First-principles data

According to r2SCAN+rVV10, quadruple perovskite Al$_4$Mn$_3$O$_{12}$Y (remark: not the ground state) has a formation energy from the elements of -3.01 eV atom⁻¹.
According to HISS, the Ca$_2$O$_6$OsSc (0 1 0) surface (P2$_1$/c) (11.2 Å film) (remark: not the ground state) has a maximum atom-resolved spin moment of 1.732 μB.
According to PBEsol+U, Pt replacing vanadium ($\mathrm{Pt_{V}}$) in Ni$_3$V$_2$O$_8$ (nickel orthovanadate) (Cmce) (1 in 4) has a total magnetization of the cell of 11 μB and a maximum atom-resolved spin moment of 1.665 μB.
According to WC, a neutral Ta-on-Mo antisite ($\mathrm{Ta_{Mo}}$) in CMoNTa (P$\bar{3}$m1) (32-atom cell) has a mean density of states in a window of roughly ±0.4 eV centred on E$_F$ of 0.306 states/eV per atom.